{"compound": "IO3ScSr2", "space_group": "P4/nmm", "method": "r²SCAN+rVV10", "ΔE_hull [meV per atom]": 0.0, "E_coh per atom [eV atom⁻¹]": 5.75, "ρ_calc [g/cm³]": 4.84, "formation enthalpy with spin-orbit coupling [eV atom⁻¹]": -3.164}
{"compound": "ZnTiN2", "space_group": "Pna21", "system": "(010) surface, ending in ZnTiN2 over ZnTiN2, pattern: 2 of 2 that end so, from the bulk band edges", "method": "HSE06 hybrid DFT", "ionisation energy [eV]": 5.27}
{"compound": "OZn", "system": "oxygen-site sulfur complexed with zinc-site silver", "method": "HSE06 hybrid DFT", "(3+/0) CTL above the VBM [eV]": 0.74, "(3+/0) CTL below the CBM [eV]": 1.79, "(0/1-) CTL above the VBM [eV]": 1.57, "(0/1-) CTL below the CBM [eV]": 0.96}
{"compound": "Al5O12Y3", "space_group": "Ia-3d", "system": "diffusion of oxygen-site chlorine via oxygen vacancies, garnet, +1 charge state", "method": "HSE06 hybrid DFT", "remark": "At the highest saddle the closed shell isn't the lowest electronic state", "migration barrier in all three dimensions [eV]": 3.84, "highest solute-jump saddle-point energy E_sp [eV]": 3.28}
{"compound": "hexagonal BMg3N3", "system": "(10-10) surface plane, top layer Mg2N, then Mg2B2N4, from the bulk band edges", "method": "HSE06 hybrid DFT", "electron affinity χ [eV]": 1.99}
{"compound": "Zr2FeNiIr2Al2", "space_group": "P-4m2", "system": "(100) surface, ending in ZrNiIrAl over ZrFeIrAl", "method": "r2SCAN meta-GGA", "WF [eV]": 4.19}
{"compound": "ordered Mg0.5Zn0.5O", "space_group": "Pmc21", "system": "magnesium-site lithium", "method": "r²SCAN with HSE06 band edges", "remark": "further charges may be stable", "(0/1-) CTL above the VBM [eV]": 1.21, "(0/1-) CTL below the CBM [eV]": 2.65}
{"compound": "Ag2Al3Y3", "space_group": "Cmcm", "system": "(001) surface plane, top layer YAl, then Y", "method": "r2SCAN meta-GGA", "WF [eV]": 3.28}
{"compound": "As2S2Se", "space_group": "P21/c", "system": "sulfur-site fluorine, Wyckoff 4e, fractional coordinates (0.37, 0.63, 0.38), defect formation energy minimized over allowed chemical potentials", "method": "r²SCAN+rVV10 with HSE06 band edges", "remark": "further charges may be stable", "formation energy in the +1 charge state with the Fermi level at the valence band maximum [eV]": -0.09, "formation energy in the 0 charge state with the Fermi level at the valence band maximum [eV]": 1.10, "formation energy in the -1 charge state with the Fermi level at the valence band maximum [eV]": 2.29}
{"compound": "Ga2SeSi", "space_group": "I-42d", "system": "(101) surface plane, top layer half a plane of Ga, then Se, from the bulk band edges", "method": "HSE06 hybrid DFT", "ionisation energy [eV]": 5.13}
{"compound": "VxTi1−xTe2 (x = 0.762)", "space_group": "C2/m", "system": "random alloy", "method": "r²SCAN+rVV10", "mean magnitude of m_s(Ti) inside atomic spheres [μ_B]": 0.10, "mean magnitude of m_s(V) inside atomic spheres [μ_B]": 1.63, "mean magnitude of m_s(Te) inside atomic spheres [μ_B]": 0.11}
{"compound": "alpha-quartz O2Si", "system": "interstitial fluorine complexed with silicon-site zirconium", "method": "HSE06 hybrid DFT", "remark": "Zr_Si–F_i can rearrange into a lower defect; F_i can rearrange into a lower defect", "binding energy of the complex (energy cost of separating the pair) for E_F = E_v + E_g/2 [eV]": 0.92, "binding energy of the complex (energy cost of separating the pair) for n-type limit, E_F = E_c [eV]": 0.65, "binding energy of the complex (energy cost of separating the pair) for neutral defects [eV]": 0.81}